First-principles data

Compound  Symmetry  System  Method  E_vac − E_F [eV]
(10-10) rhombohedral PdCo surface  #166  3.9 Å film  r²SCAN+rVV10  4.66